Calculated properties

Crystal  Case  Method  Remark  Transition-state destabilisation relative to the clean surface, both energies referenced to the gas (positive = less stable) [eV]
decomposition of surface-bound MoBr$_4$ to surface-bound MoBr$_3$ and Br on Mo(110) with 10.7 coadsorbed H atoms per nm²  lateral cell area: 1.12 nm²  rev-vdW-DF2  this method missed its lab check on clean surfaces' barriers; the clean surface's value is doubtful  2.01
reaction Ir(C2H4)2(acac)* → Ir(C2H4)2* + acac* on Ir(211) precovered with 6.6 CH3 per nm²  1.82 nm² cell, acac: acetylacetonate  rev-vdW-DF2  this method missed its lab check on clean surfaces' barriers; the barrier may be far too high, as the path may not begin at the reactant's lowest pose; DFT didn't follow the whole path; it binds differently on the clean surface  3.23
CH$_3$CH$_2$I* → CH$_2$CH$_2$I* + H* on Ru(0001) with 3.1 Me-amd per nm²  1.59 nm² cell, Me-amd: N,N'-dimethylacetamidinate  r2SCAN+rVV10//rev-vdW-DF2  the same calculation in rev-vdW-DF2 missed its lab check on clean surfaces' barriers; only an estimate, as no saddle converged; a reactant or product has no intact minimum; the clean surface's cell may differ in width; the clean surface's value is doubtful; further bonds break past the saddle  1.37
reaction Rh(C2H4)2(acac)* → Rh(C2H4)2* + acac* on Rh(111) precovered with 11.4 Al per nm²  1.57 nm² cell, acac: acetylacetonate  RPBE//rev-vdW-DF2  the layer has a lower arrangement that the search missed; the surface itself rearranges; the search may have missed a lower arrangement of the layer; the clean surface's value is doubtful; it binds differently on the clean surface  -2.75